Simulation summary

| Compound | Symmetry | System | Theory | Result | expt. |
|---|---|---|---|---|---|
| Mo<sub>5</sub>Mn<sub>3</sub>Er<sub>8</sub>O<sub>28</sub> | C2 | - | r2SCAN+U | current spin polarization P (maximized over direction) 0.00 %; maximum altermagnetic splitting ΔE<sub>max</sub> 0.00 eV; average altermagnetic (AM) splitting of opposite-spin bands 0.000 eV | - |
| Ho2Rh3Ge5 | Ibam | (010) surface | r2SCAN | WF 4.16 eV | - |
| MgGeO3 | C2/m | - | r2SCAN | bulk modulus 120 GPa | MgGeO3 (ilmenite, R-3): bulk modulus 187 GPa (powder, isothermal, K' assumed 4, cubic anvil press XRD) |
| SnGa<sub>2</sub>CdAs<sub>4</sub> | I-42m | - | r2SCAN+rVV10 | calculated E<sub>gap</sub> 0.27 eV | - |